DFT results

Crystal  Space group  Case  Theory  Remark  Result
Cs single atom + V_Se(top) in free-standing 1H-WSe₂ monolayer  -  as adsorbed, incident from above, supercell with 80 atoms in the sheet  r2SCAN+rVV10  -  highest filled level relative to the vacuum (on the atom's side) -3.82 eV; lowest empty level relative to the vacuum (on the atom's side) -3.18 eV
a free-standing (001) film of 6 cation layers cut from polar orthorhombic (Pca21) ZrO2  -  polar axis c, with 1 × (Cl⁻ added on the positive face and H⁺ added on the negative face) per 27 Å² cell  one-shot HSE06 on r2SCAN+rVV10 orbitals and geometries  not checked against measurements  surface energy (mean of both faces, relative to the crystal and free HCl at 0 K) 1.05 J/m2; energy relative to the bulk monoclinic (P21/c) phase and free HCl at 0 K 354.3 meV per cation; energy of the crystal that it was cut from relative to the bulk monoclinic (P21/c) phase 62.4 meV per cation
aqueous [Zn(C3H2O4)(OH)(H2O)4]⁻  -  octahedral, singlet, ligand bound by 1 carboxyl O; ligand, in any protonation state: malonate  B3LYP-D4/C-PCM with 12 explicit outer waters  -  mean bond length from Zn to the ligand's carboxyl O 2.158 Å; mean bond length from Zn to hydroxide 2.016 Å; mean bond length from Zn to water 2.179 Å; number of hydrogen bonds donated to the outer waters 6; number of hydrogen bonds accepted from the outer waters 9
SiCl₃OCH₃ adsorbed on the (101̄2) facet of NbSi₂ with Si as the terminating layer  -  -  rev-vdW-DF2  this method missed its lab check  adsorption energy (negative if bound) -0.51 eV; formation energy (against CH4(g), H2O(g), SiH4(g), HCl(g) and H2(g)) -2.71 eV
cobalt disilicide (CoSi₂)  #225  silicon-site aluminum  r2SCAN  not checked against measurements  formation energy relative to that of Al's most stable site (extreme Co-rich limit, where a native defect costs no energy) 0.00 eV; formation energy relative to that of Al's most stable site (extreme Si-rich limit, where a native defect costs no energy) 0.00 eV; formation energy relative to that of Al's most stable site (chemical potentials midway between their two extremes) 0.00 eV
diamond cubic Si  Fd-3m  Sn on Si's site next to interstitial H, charge -1, C3v symmetry, local vibrational mode: the highest of 2, mainly a stretch of Si-H  r2SCAN  rough, as the stretch pulls hard on its neighbours  harmonic wavenumber 1389 cm-1; harmonic wavenumber (64-site cell, one k-point) 1388 cm-1; harmonic wavenumber (D in place of the defect's H) 994 cm-1
gas-phase dissociative electron attachment e⁻ + W(OMe) → W⁻ + OCH3  -  -  B2GP-PLYP-D3(BJ)//ωB97X-D3(BJ)  not checked against measurements; includes a large, rough spin-orbit shift; a ground state's spin is unsure  thermochemical threshold energy at 0 K 3.22 eV
Ru(0001)/a-HfO₂/Ru(0001)  -  Ru atom (bonded to 1 O at 2.17 Å, 9 Ru at 2.62 to 2.75 Å and 1 Hf at 3.57 Å; in the electrode's outer plane) in a stack  LAK ΔSCF on r2SCAN geometries  atoms' shifts narrowly missed their lab check; one small model of the interface; the stack has a lower, rebuilt form  difference of the Ru 3d binding energy from that of gaseous RuO4 (the solid's counted from the Fermi level, and the gas's from the vacuum level) -15.49 eV; core-level Ru 3d binding-energy shift (relative to the mean line inside the electrode) -0.25 eV
the reaction Mo((CH3)3CNH)((CH3)3CN)(NH3)* → Mo((CH3)3CNH2)((CH3)3CN)(NH2)* on Mo/N-terminated β-Mo2N(001)  -  -  RPBE//rev-vdW-DF2  this method puts whole depositions too far uphill; the program warned about an electronic state  reaction energy (each species adsorbed separately) -0.16 eV
SrO in the rock-salt structure  -  stress-free, space group Fm-3m, pseudocubic axes a ≤ b ≤ c, single domain at 0 K and fixed strain  r2SCAN+rVV10 with PBEsol's Born charges and ε∞  not checked against measurements  permittivity between fields of ±1 MV/cm (along c) 16.9; polarization induced by 1 MV/cm (along c) 1.41 μC/cm²; energy density stored at 1 MV/cm (along c) 0.70 J/cm³
complex of NiH(CH₂CHCH₂) with AlH₂(CH₂CHCH₂) formed when Ni(CH₂CHCH₂)₂ and AlH₃ exchange ligands in the gas phase  -  spin-zero state  ωB97X-D3(BJ)  -  Ni-C distance (bond that the reaction breaks) 3.19 Å; Ni-C Mayer bond order (bond that the reaction breaks) 0.07; Al-H distance (bond that the reaction breaks) 1.77 Å; Al-H Mayer bond order (bond that the reaction breaks) 0.48; Ni-H distance (bond that the reaction forms) 1.57 Å; Ni-H Mayer bond order (bond that the reaction forms) 0.45
SiClF(ads) → SiF(ads) + Cl(ads) on NiSi(010) (Ni/Si termination, b < a < c)  -  -  harmonic transition-state theory on optB88-vdW//rev-vdW-DF2  the same calculation in rev-vdW-DF2 missed its lab check on barriers; the surface itself rearranges  log10 of the forward rate constant in s⁻¹ (200 °C) 8.4; log10 of the forward rate constant in s⁻¹ (300 °C) 9.1; log10 of the forward rate constant in s⁻¹ (400 °C) 9.6; log10 of the backward rate constant in s⁻¹ (300 °C, per site at unit coverages) 6.3